First-principles data

At the rMS-RPBEl level, In2Mg [No. 140] shows a D(E) averaged from about 0.2 eV below to about 0.2 eV above EF of 0.413 states/eV per atom.

At the mBEEF level, WO2 (tungsten dioxide) [No. 225] (external pressure of 10 GPa) shows a D(E) averaged from about 0.2 eV below to about 0.2 eV above EF of 1.455 states/eV per atom and a ⟨vF⟩ of 2.043 10⁵ m/s.

According to DFT (LDA), MoPt2 [No. 71] has a D(E) averaged from about 0.2 eV below to about 0.2 eV above EF of 0.602 states/eV per atom and a ⟨vF⟩ of 5.422 10⁵ m/s.

According to DFT-PBEsol, body-centered cubic gold has a D(E) averaged from about 0.2 eV below to about 0.2 eV above EF of 0.279 states/eV per atom, a ⟨vF⟩ of 14.03 10⁵ m/s and an energy relative to the face-centred cubic (fcc) structure of 24.75 meV atom⁻¹.